First-principles data

Hf4AlN2 (space group Cmcm)
functional: DFT (PBEsol)
shear elastic modulus: 103 GPa
elastic modulus: 260 GPa

Cu2MgO4 (copper magnesium oxide) (space group I4_1/amd)
functional: r2SCAN+U+rVV10
magnetization M: 0.00 μB/atom